NiPd2Sn4 in R-3m, No. 166, Ga_Sn defect (7-fold site), on 1 of 16 sublattice sites by DFT-r2SCAN → density of states within about 0.4 eV of the Fermi level 0.354 states/eV per atom
C3NS3Sc8 in R-3m, No. 166, neutral V_C defect, simulation box of 30 atoms by DFT-PBEsol → density of states within about 0.4 eV of the Fermi level 0.429 states/eV per atom
SSc4Se5 in C2/m, No. 12, neutral V_Sc defect (next to 1 S and 5 Se), simulation box of 30 atoms by DFT-PBEsol → density of states within about 0.4 eV of the Fermi level 0.155 states/eV per atom
cubic Laves phase Mg2Th, neutral Mg_Th defect, simulation box of 24 atoms by DFT-PBEsol → density of states within about 0.4 eV of the Fermi level 0.939 states/eV per atom
Ba2Cu3BiO6 in P4/mmm by DFT-PBEsol → density of states within about 0.4 eV of the Fermi level 0.463 states/eV per atom, shear modulus (Hill average) 39.07 GPa, Young's modulus (Hill average) 103.2 GPa, elastic constant C11 193.7 GPa, elastic constant C12 97.03 GPa, elastic constant C13 51.52 GPa
ScGeSe in P4/nmm by v2-sregTM → density of states within about 0.4 eV of the Fermi level 0.375 states/eV per atom
Co2Ge2TiZr in Cm, No. 8 by DFT-PBEsol → density of states within about 0.4 eV of the Fermi level 0.799 states/eV per atom, energy of mixing from TiCoGe and ZrCoGe in the P63mc structure -3.563 meV/atom
Au3Co4CuNi2Pt6 in P1, No. 1 by DFT-PBEsol → density of states within about 0.4 eV of the Fermi level 0.961 states/eV per atom, spin polarisation near the Fermi level -53.02 %, largest spin moment on one atom 1.933 μB, energy of mixing from Co2Pt3NiCu2 and Co2Pt3NiAu2 in the C2/m structure 1.254 meV/atom